DFT results

We ran HSE06 on Ga5AlP4Sb2 [Pmm2] (-0.75% biaxial strain in the (001) plane) and found that its softest optical mode frequency at q = 0 (negative if unstable) is 53.56 1/cm.
We ran r2SCAN+SOC on RuIrAu2 [I-4m2] and found that its DOS within ~0.2 eV of E_F is 1.087 states/eV per atom.
We ran AM05 on SnMn2S4 [Cmmm] ([010], [100] shear strain component = +1.5%) (remark: doubtful: the gap is so narrow that the bands may be crossed or inverted) and found that its calculated smallest valence-to-conduction band gap at the same k-point is 0.607 eV.
We ran PBEsol+D3(BJ) on KGeO6I [P312] and found that its C33 is 55.99 GPa, its C44 is 20.06 GPa, its Poisson's ratio ν_H in the Hill approximation is 0.276, its longitudinal acoustic velocity (polycrystalline average) is 5.043 km/s, its v_t (polycrystal) is 2.805 km/s and its Debye temperature derived from elastic moduli is 382.9 K.
When MgSbTe2Br [C2/m] (using the MgSbSe2Br cell parameters) is calculated with HSE06, the softest optical mode frequency at q = 0 (negative if unstable) is 40.31 1/cm.
When In2Pd [Fm-3m] is calculated with r2SCAN+SOC, the volume per atom is 21.8 Å³ per atom.
We ran PET-OMat-S (machine-learned potential) on TlAlK2I6 [R3] and found that its ΔH_f is -1.07 eV atom⁻¹.
When W2NbSi6 [C222] is calculated with HSE06, the DOS within ~0.2 eV of E_F is 0.194 states/eV per atom.
When LiAuZr [I4mm] is calculated with PBEsol (remark: without LO-TO splitting), the highest Γ-point phonon frequency is 421 1/cm.
We ran HISS on Ir4LaSr [F-43m] and found that its DOS within ~0.2 eV of E_F is 0.719 states/eV per atom.
We ran PBEsol on SnGe2SiO8 [P2/m] and found that its ΔH_f is -1.93 eV atom⁻¹.
We ran optB88-vdW on MoTeS4 [P2/m] (+1% biaxial strain in the (100) plane) and found that its magnetization M is 0.00 μ_B/atom.